Simulation summary

HfNbMoN3 (P312) / DFT (PBEsol) / resistivity ρ at 300 K 22 micro-ohm cm
TiCuAl (P4/nmm) / DFT (PBEsol) / resistivity ρ at 300 K 28 micro-ohm cm
Ti6AgTe2 (P-62m) / DFT (PBEsol) / resistivity ρ at 300 K 76 micro-ohm cm
TaMo2AlB8 (P6/mmm) / DFT (PBEsol) / resistivity ρ at 300 K 28 micro-ohm cm
ZrRh3 (Pm-3m), lattice fixed to that of TiRh3 / DFT (r2SCAN) / resistivity ρ at 300 K 8 micro-ohm cm
AlB2-type VB2 / DFT (r2SCAN) / resistivity ρ at 300 K 8 micro-ohm cm [experiment: resistivity 16 μΩ cm]
ordered Hf0.5Ti0.5W3 (Cmmm) / DFT (PBEsol) / resistivity ρ at 300 K 9 micro-ohm cm
BaScAu2 (P4/mmm) / DFT (r2SCAN) / resistivity ρ at 300 K 43 micro-ohm cm